Calculated properties

With r²SCAN with HSE06 band edges, we obtain for an Y dopant on an In site in ordered In0.125Al0.875N (Cm) (ordered compound, μi set to the pure elements) (remark: not checked against measurements) a formation energy with the Fermi level at midgap of -2.02 eV and an equilibrium charge state for a mid-gap Fermi level of 0.00 e.
Calculations on interstitial Cu in HfO2 (Pca21) (with the pure elements as reservoirs) with hybrid DFT (HSE06) (remark: a lower state may be missing; not checked against measurements) yield a formation energy with the Fermi level at midgap of 3.57 eV, an equilibrium charge state for a mid-gap Fermi level of 1 e, a formation energy (charge +3, Fermi level at VBM) of -1.84 eV, a formation energy (charge +2, Fermi level at VBM) of -1.53 eV, a formation energy (charge +1, Fermi level at VBM) of 0.53 eV and a formation energy (charge -1, Fermi level at VBM) of 10.07 eV.
Calculations on a Sr dopant on a C site in 4H-SiC (P63mc) (at the 2a Wyckoff position, CN = 4 (Si), d_avg = 1.89 Å, Δμi = 0 for all exchanged species, referenced to the pure elements) with r²SCAN with HSE06 band edges (remark: not converged with the cell's size; an unsure finite-size correction; not checked against measurements) yield a formation energy with the Fermi level at midgap of 10.76 eV and an equilibrium charge state for a mid-gap Fermi level of 3 e.
Calculations on an interstitial Co atom in ordered Ga0.125Al0.875N (Cm) (ordered compound, μi set to the pure elements) with r²SCAN with HSE06 band edges (remark: a lower state may be missing; not checked against measurements) yield a formation energy with the Fermi level at midgap of 4.88 eV and an equilibrium charge state for a mid-gap Fermi level of 1 e.
Calculations on a Bi dopant on a B site in h-BN (atoms exchanged with reservoirs of the pure elements) with rev-vdW-DF2 with HSE06 band edges (remark: not converged with the cell's size; not checked against measurements) yield a formation energy with the Fermi level at midgap of 7.44 eV and an equilibrium charge state for a mid-gap Fermi level of 0.00 e.
With rev-vdW-DF2 with HSE06 band edges, we obtain for Cl on N's site in YAl3N4 (Cm) (an ordered alloy, on the 2a site with 4 Al neighbours at a mean 2.02 Å, with the pure elements as reservoirs) (remark: a lower state may be missing; not converged with the cell's size; not checked against measurements) a formation energy with the Fermi level at midgap of -0.35 eV and an equilibrium charge state for a mid-gap Fermi level of 2 e.
With r²SCAN with HSE06 band edges, we obtain for a Li dopant on a Cu site in Cu2 O1 (Pn-3m) (atoms exchanged with reservoirs of the pure elements) (remark: not checked against measurements) a formation energy with the Fermi level at midgap of -2.10 eV and an equilibrium charge state for a mid-gap Fermi level of 0.00 e.
Calculations on a C dopant on a Zn site in inverse spinel Zn2SnO4 (P4122) (at the 4a Wyckoff position, CN = 6 (O), d_avg = 2.13 Å, Δμi = 0 for all exchanged species, referenced to the pure elements) with hybrid DFT (HSE06) (remark: a lower state may be missing; not checked against measurements) yield a formation energy with the Fermi level at midgap of 1.76 eV, an equilibrium charge state for a mid-gap Fermi level of 2 e and a formation energy (charge +2, Fermi level at VBM) of -1.57 eV.